O4SiSn [P2, no. 3], ε_biax = +0.8% in the (010) plane / rigid-ion Morse (force field) / energy relative to the unstrained structure: 0.567 meV/atom / mean in-plane normal stress in the tension-positive convention: 0.744 GPa
GeSi7Sn2 [Cm, no. 8], (010) in-plane biaxial strain of +2%, no out-of-plane cell relaxation / PET-OMat-S (machine-learned potential) / energy relative to the unstrained structure: 9.530 meV/atom / mean in-plane normal stress in the tension-positive convention: 3.156 GPa
C3ScZr2 [I4/mmm, no. 139], ε_biax = +3% in the (110) plane / CHGNet 0.3.0 (machine-learned potential) / energy relative to the unstrained structure: 20.43 meV/atom / mean in-plane normal stress in the tension-positive convention: 8.060 GPa
InO7ScZn4 [P63/mmc, no. 194], (0001) in-plane biaxial strain of +3%, no out-of-plane cell relaxation / DFT-PBE / energy relative to the unstrained structure: 21.52 meV/atom / mean in-plane normal stress in the tension-positive convention: 8.616 GPa
O4SnZn2 [Pbam, no. 55], ε_biax = -0.5% in the (001) plane / rigid-ion Morse (force field) / energy relative to the unstrained structure: 0.528 meV/atom / mean in-plane normal stress in the tension-positive convention: -1.498 GPa
HfSnSi2O8 [I-4m2], +1% biaxial strain in the (110) plane / DFT-PBE / energy relative to the unstrained structure: 2.012 meV/atom / mean in-plane normal stress in the tension-positive convention: 3.003 GPa
Sr2HfTiO6 [P4/mmm], -1% biaxial strain in the (100) plane / CHGNet 0.3.0 (machine-learned potential) / energy relative to the unstrained structure: 2.587 meV/atom / mean in-plane normal stress in the tension-positive convention: -3.062 GPa
cotunnite HfO2 [Pnma], +1% biaxial strain in the (010) plane / DFT-PBE / energy relative to the unstrained structure: 2.718 meV/atom / mean in-plane normal stress in the tension-positive convention: 4.658 GPa
CuSe2Tl [I-42d, no. 122], (001) in-plane biaxial strain of +1.5%, no out-of-plane cell relaxation / DFT-PBEsol / energy relative to the unstrained structure: 3.834 meV/atom / mean in-plane normal stress in the tension-positive convention: 1.690 GPa
Cd2MgSeTe2 [P3m1, no. 156], -2.4% uniaxial deformation along [1-100] / PET-OMat-S (machine-learned potential) / energy relative to the unstrained structure: 2.402 meV/atom / applied uniaxial stress (σ > 0 for tension): -0.943 GPa
Hg3SSe2TeZn [Pm, no. 6], ε_biax = -1% in the (001) plane / Stillinger-Weber (force field) / energy relative to the unstrained structure: 1.615 meV/atom / mean in-plane normal stress in the tension-positive convention: -0.963 GPa
O6Pb2SnTi [P4mm, no. 99], ε_biax = -1% in the (001) plane / MACE-MPA-0 (machine-learned potential) (remark: doubtful: it relaxed to a cell whose proportions differ from the given one's by over 8%) / energy relative to the unstrained structure: -2.743 meV/atom / mean in-plane normal stress in the tension-positive convention: 4.408 GPa